Calculated properties

BaVSnF₆ [P1], neutral point defect v_{F} (site 6 of 6), 27-atom supercell, referenced to the pure elements; PBEsol; formation energy E_f: 4.4 eV
Rb₅CoTeO₂ [P4/mmm]; TM; maximum site-projected spin moment: 1.751 μ_B